{"compound": "an O vacancy near the interface of amorphous Al2O3 on amorphous In3GaZn2O8", "system": "5.2 Å into the amorphous Al2O3 from interface 2, at a site bonded to 3 Al", "method": "HSE06", "remark": "one site in one model", "net spin moment (charge state +1) [μB]": 1, "shortest distance across the vacancy, Al-Al (charge state +1) [Å]": 3.07, "largest Hirshfeld spin of one atom, on Al (charge state +1) [μB]": 0.31}
{"compound": "C dangling bond (backed by three Si, a C adatom on the hollow site) near the interface of SiO2 on the polar faces of 4H-SiC (model 3)", "system": "0.4 Å into the amorphous SiO2 from interface 1, the Si face (0001) of 4H-SiC against SiO2", "method": "HSE06", "remark": "one site in one model", "net spin moment (charge state 0) [μB]": 1, "length of the C atom's shortest bond, to Si (charge state 0) [Å]": 1.964, "intrinsic atomic orbital (IAO) charge of the C atom (charge state 0) [e]": -0.66, "largest Hirshfeld spin of one atom, on C (charge state 0) [μB]": 0.70}
{"compound": "O-deficient site (V_O) with 2 H added, close to the a-Al2O3/a-InGaZnO4 interface", "system": "a-Al2O3 side of interface 1, d = 1.2 Å", "method": "HSE06", "remark": "one site in one model", "net spin moment (charge state 0) [μB]": 0.00}
{"compound": "model 2 of the a-SiO2/a-InGaZnO4 interface with a nearby O vacancy and added H", "system": "a-SiO2 side of interface 1, d = 0.4 Å", "method": "HSE06", "remark": "one site in one model", "net spin moment (charge state 0) [μB]": 1, "length of the H atom's shortest bond, to Si (charge state 0) [Å]": 1.501, "intrinsic atomic orbital (IAO) charge of the H atom (charge state 0) [e]": -0.24, "largest Hirshfeld spin of one atom, on In (charge state 0) [μB]": 0.52}
{"compound": "As DB (neighbors: 2 Ga, 1 In) with F added, close to the interface between Al2O3 and In0.5Ga0.5As(110)", "system": "lower In0.5Ga0.5As (110) face against Al2O3, interface 2, 1.0 Å into In0.5Ga0.5As", "method": "HSE06", "remark": "one site in one model; the passivant doesn't stay bonded at the defect; the defect moves or rebonds away from this site", "net spin moment (charge state -2) [μB]": 0.00, "length of the F atom's shortest bond, to Ga (charge state -2) [Å]": 1.919, "intrinsic atomic orbital (IAO) charge of the F atom (charge state -2) [e]": -0.55}
{"compound": "Si dangling bond (backed by two Si and one Ge) with N in place of the Si near the interface of HfO2/SiO2 on Si0.75Ge0.25(001) strained to Si", "system": "0.5 Å into the Si0.75Ge0.25 from interface 1, its upper (001) face against SiO2", "method": "HSE06", "remark": "one site in one model", "net spin moment (charge state -2) [μB]": 0.00, "length of the N atom's shortest bond, to Si (charge state -2) [Å]": 1.679, "intrinsic atomic orbital (IAO) charge of the N atom (charge state -2) [e]": -1.10}
{"compound": "Fe on S's site in free-standing monolayer 2H-WS2", "method": "HSE06", "remark": "such sites, shapes and spins missed their lab check", "net spin moment (charge +1) [μB]": 3, "distance from the Fe atom to its nearest neighbour, W (charge +1) [Å]": 2.63, "Bader charge of the Fe atom (charge +1) [e]": 0.49, "distance from the Fe atom to its nearest neighbour, W (charge 0) [Å]": 2.61, "Bader charge of the Fe atom (charge 0) [e]": 0.46, "net spin moment (charge -1) [μB]": 5}
{"compound": "Pd_Mo point defect in suspended monolayer 2H-MoS2", "method": "HSE06", "remark": "the spin is unsure; may be a broken-symmetry spin state; such sites, shapes and spins missed their lab check", "net spin moment (charge 0) [μB]": 0.0}